We ran HSE06 hybrid DFT on a Si dangling bond (backed by three Si) near the interface of HfO2/nitrided SiO2 on Si(001) (1.1 Å into the Si from interface 1, the upper (001) face of Si against SiO2, Fermi level at the VBM of Si, against H2 molecules) (remark: one site in one model; not checked against measurements) and found that its defect formation energy at charge +1, measured from the H-passivated configuration of the site is 0.31 eV, its defect formation energy at charge 0, measured from the H-passivated configuration of the site is 0.71 eV and its defect formation energy at charge -1, measured from the H-passivated configuration of the site is 1.44 eV.
When the reaction C2H2(g) → C2H2* (addition to dangling bonds; one C atom bonds to each site) at an atom of a step's edge and a top atom bonded to it (bare C and bare Si) on stepped (0001) surface of 4H-SiC (bilayer step height), all other surface sites capped by H (2.62 nm² cell) is calculated with RPBE//r2SCAN+rVV10 (remark: not checked against measurements), the adsorption energy before reaction, E(adsorbed) − E(separated) is -0.04 eV and the E(product) − E(separated reactants) is -2.27 eV.